Computed values

According to r2SCAN, Y3AlN (Pm-3m) (-0.8% biaxial strain in the (111) plane) has a bulk resistivity at room temperature of 25 μΩ·cm.